Task: estimate the r2SCAN on HSE06 geometries result for interstitial O next to interstitial O in beta-Si3N4 (space group P63/m) (charge -1, spin 1/2, about C1 symmetry, nucleus: N with 1 N at 1.36 Å and 2 Si at 1.73 to 1.75 Å, 1.36 Å from the atom with the most spin) (remark: in a test radical the isotropic part was over 25% off the all-electron value).
Answer: ¹⁴N isotropic hyperfine coupling constant 0.82 MHz and axial part b of the ¹⁴N hyperfine interaction (A∥ = a_iso + 2b) 4.74 MHz

Task: estimate the DD-PBE0 on HSE06 geometries result for Ga on N's site in wurtzite GaN (space group P63mc) (charge +2, spin 1, about C3v symmetry, nucleus: N with 4 Ga at 1.89 to 2.00 Å, 3.15 Å from the atom with the most spin, mean of 3 alike).
Answer: ¹⁴N isotropic hyperfine coupling constant 1.30 MHz, axial part b of the ¹⁴N hyperfine interaction (A∥ = a_iso + 2b) 0.27 MHz, ¹⁴N quadrupole coupling constant e²qQ/h -0.67 MHz and atomic spin population (Voronoi partitioning) 0.012 electrons